formula & space group & case & method & remark & result \\
\hline
single Ge-for-Si substitution 2.1 Å under the terminating Sc plane of ScSi(010) & - & c shortest, b longest axis (c < a < b) & rev-vdW-DF2 & this method missed its lab check on pure metals; run without spin, though it may be magnetic; reference state: run without spin, though it may be magnetic & segregation energy ΔE_seg referenced to a like site 5.4 Å beneath the surface (negative values favour this site) -0.01 eV \\
transition state of the gas-phase reaction Ru(C2H5)Cp(CO)2 + HOSiH2OSiH2OH → Ru(OSiH2OSiH2OH)Cp(CO)2 + C2H6 & - & singlet path, step 1 of 2; path: proton relay through the neighboring OH; second reactant: a molecular model of a pair of neighbouring silanols; surface modeled: silica & ωB97X-D3(BJ) & - & r(Ru–C) of the scissile bond 2.36 Å; MBO(Ru–C) for the bond broken during the reaction 0.53; H-O distance (shorter bond that the reaction breaks) 1.00 Å; H-O Mayer bond order (shorter bond that the reaction breaks) 0.86; H-O distance (longer bond that the reaction breaks) 1.50 Å; H-O Mayer bond order (longer bond that the reaction breaks) 0.21 \\
α-aluminium oxide & - & defect pair of Y on the Al site and Hf on the Al site, charge 0, spin 1/2, about C3 symmetry, nucleus: Hf with 6 O at 2.04 to 2.14 Å, part of the defect and with the most spin & DD-PBE0 on HSE06 geometries & hardly checked against measurements for such a metal; the orbital term is left out, and may be large; the isotropic part lacks core polarization & ¹⁷⁷Hf isotropic hyperfine parameter a_iso 25.0 MHz; ¹⁷⁷Hf anisotropic hyperfine parameter b (A∥ = a + 2b) 7.77 MHz \\
Ir(acac)(cod)(g) + H2O2(g) → Ir(OOH)(cod)(g) + Hacac(g) & - & Hacac: acetylacetone (enol), acac: acetylacetonate, cod: 1,5-cyclooctadiene & PW6B95-D3(BJ)//ωB97X-D3(BJ) & the same calculation in ωB97M-V missed its lab check on transition metals' reaction enthalpies; a species has a lower, rearranged form; a species is a high-lying singlet, not what would really form & enthalpy of reaction at 298 K 107.0 kJ mol⁻¹ \\
silicon carbide & P63mc, #186 & W substituting for Si at the 30° Si-core basal Shockley partial, 4H polytype, Burgers vector 1/3⟨1-100⟩, line along ⟨11-20⟩, glide plane (0001), core structure: glide set, with its core atoms paired along the line, one defect per 12.3 Å of line & DFT (r2SCAN) & not checked against measurements & charge transition level ε(+2/+1) at the dislocation core, relative to the bulk VBM 0.51 eV; charge transition level ε(+1/0) at the dislocation core, relative to the bulk VBM 1.42 eV; ε(+2/+1) − E_VBM in the bulk 0.76 eV; ε(+1/0) − E_VBM in the bulk 1.34 eV \\
a-InGaO (In:Ga = 1:5) & - & In atom (with a share of the trapped electrons; neighbours O at 2.18, 2.19, 2.19, 2.21 and 2.53 Å; nearest metal In at 2.86 Å; 3.7 Å from the defect) at interstitial H (charge -1; as a hydroxyl; nearest metals Ga at 2.5 Å, Ga at 2.6 Å, Ga at 2.8 Å, Ga at 3.0 Å and Ga at 3.2 Å) & HSE06 ΔSCF on r2SCAN geometries & not checked against measurements; a learned potential made the glass; metals trap two of the electrons, and in HSE06 such forms are almost never as stable as charge +1; includes a lasting rearrangement of the glass; without the cell's charged background, about 0.2 eV higher per unit of positive charge & indium 3d core-level binding energy minus its mean value in the film without defects -0.37 eV \\
(2×1)-reconstructed Si(100) surface with each dimer atom capped by one F & - & N atom (in C2H6N; bonded to 2 C, and to Si of the surface) of reacted HfCp(NMe2)3 (split into C9H17FHfN2 (with F from the slab, with no bond to the surface) and C2H6N (on Si)), 0.85 nm⁻² coverage & r2SCAN+rVV10 & other products may be lower & shortest N-C bond distance 1.45 Å; N-C bond length (max) 1.46 Å; d(N–Si_surf) 1.71 Å; height relative to the topmost heavy atom of the surface before adsorption 0.2 Å \\
rutile stannic oxide & P42/mnm, #136 & defect pair of Zn on the Sn site and Sb on the Sn site, charge 0, spin 1/2, about Cs symmetry, nucleus: Sn with 6 O at 1.99 to 2.16 Å, 2.16 Å from the atom with the most spin & PBEsol on HSE06 geometries & the isotropic part lacks core polarization & ¹¹⁹Sn isotropic hyperfine parameter 157 MHz; anisotropic ¹¹⁹Sn hyperfine coupling constant b (A∥ = a + 2b) 4.15 MHz \\
A-type lanthanum(III) oxide & - & Ge on the La site, N↑ − N↓ equivalent to 1 μB at q = 0 and 0 μB at q = -1, higher-lying local minimum at q = 0 & DFT (r2SCAN) & one charge is never the lowest (negative U); such values missed their lab check & Franck–Condon relaxation energy in charge state 0 after a vertical transition from charge state -1 1.10 eV; HR factor, q = 0, starting at the q = -1 geometry 30; effective phonon frequency ħΩ for charge state 0 in the 0/-1 configuration coordinate diagram 32 meV; Franck–Condon relaxation energy in charge state -1 after a vertical transition from charge state 0 1.22 eV; HR factor, q = -1, starting at the q = 0 geometry 34; effective phonon frequency ħΩ for charge state -1 in the 0/-1 configuration coordinate diagram 31 meV \\
amorphous oxide with a metal composition of In:Ga:Zn = 1:3:6 & - & O atom (bonded to 4 Zn; to 3 Zn without the defect; 2.78 Å from the defect) at an O vacancy holding one H (charge -1; as H on metal; the missing O was bonded to 1 Ga and 3 Zn; nearest metals Zn at 1.7 Å, Ga at 1.8 Å, Zn at 2.1 Å, Zn at 2.1 Å and Ga at 3.4 Å) & DFT (r2SCAN) & such values missed their lab check; a learned potential made the glass; it may ionize in a larger cell; metals trap two of the electrons, and in HSE06 such forms are almost never as stable as charge +1 & C_Q (e²qQ/h) of ¹⁷O 2.03 MHz; electric-field-gradient (EFG) asymmetry η 0.79 \\
a-SiO2 with a surface fluorine concentration of 4.1 at./nm² & - & etch step (*O)SiF3 + NF3(g) → *ONF2 + SiF4(g) (NF3 breaking the last Si-O back bond; once the site has reacted with 2 HF), Si center with bond distances of 1.56, 1.57 and 1.57 Å to F and 1.60 Å to O before reaction, 1.60 Å bond cleaved, 1.45 nm² simulation cell & r2SCAN+rVV10 & one patch of a glass that a learned potential made; one site of one small amorphous model; the surface is metastable, as it has a lower form & change in outward dipole moment per cell after the reaction step and removal of any gaseous product, relative to the surface before the step -0.27 e Å \\
adsorbate-free Rh (111) facet & - & N atom (bonded to 2 C and Ta; one of 2 alike) of intact adsorbed Ta(NMe2)5, 1.01 nm⁻² coverage & r2SCAN ΔSCF on r2SCAN+rVV10 geometries & not checked against measurements; at best metastable, as a reacted form is lower & initial-state part of the N 1s shift (relative to N bonded to 2 C and Ta in gaseous Ta(NMe2)5, a mean over 5 such atoms, after adding the adsorbate-free surface's work function) 1.82 eV \\
unsupported 4-cation-layer (001) slab cleaved from ferroelectric o-Hf0.5Zr0.5O2 (Pca21) & - & c as the polar axis, Hf and Zr alternating plane by plane, 1 by 2 supercell of area 53 Å² with 1 O²⁻ shifted to its positive face from its negative face & r2SCAN+rVV10 & not checked against measurements; it may have no barrier to the lower form; only metastable & longitudinal surface stress along the 5.04 Å edge of the surface cell (negative if compressive) 0.24 N/m; tension-positive surface stress at right angles to the cell's 5.04 Å side 0.77 N/m; absolute in-plane shear surface stress parallel to the 5.04 Å cell edge 1.82 N/m \\
Al(111)/wz-AlN(0001)/Al(111) heterostructure under short-circuit conditions & - & 8 cation planes thick, fcc Al strained to fit the film, abrupt single-domain model, polarized from bottom to top, with one N vacancy in the outermost layer at the bottom interface, one per 58 Å², neutral cell & RPBE on r2SCAN+rVV10 geometries & not checked against measurements; an electrode reconstructed & uncorrected energy cost of creating a vacancy, taking N2 at 0 K as the reference state 3.07 eV \\
the gas-phase ligand exchange TiF4 + SnCl4 → TiClF3 + SnCl3F & - & - & transition-state theory with Eckart tunneling on r2SCAN-D4//ωB97X-D3(BJ) & not checked against measurements & log10 k at 100 °C (high-pressure limit, k in cm³ molecule⁻¹ s⁻¹) -17.3; log10 k at 200 °C (high-pressure limit, k in cm³ molecule⁻¹ s⁻¹) -16.6; log10 k at 300 °C (high-pressure limit, k in cm³ molecule⁻¹ s⁻¹) -16.2; log10 k at 400 °C (high-pressure limit, k in cm³ molecule⁻¹ s⁻¹) -15.8 \\
4H-SiC (space group P6₃mc) in which O replaces 2.78% of the Si atoms (1.3×10²¹ cm⁻³) & - & neutral dopants in a periodic cell, on a hexagonal site adjacent to 4 C, pure-host r2SCAN lattice, site symmetry m, spin-orbit coupling excluded & HSE06 on r2SCAN geometries & not checked against measurements; another form is close in energy, and other methods may prefer it; one dopant per cell can't show mixed charge states & number of delocalized host-band carriers per dopant atom 0.00 \\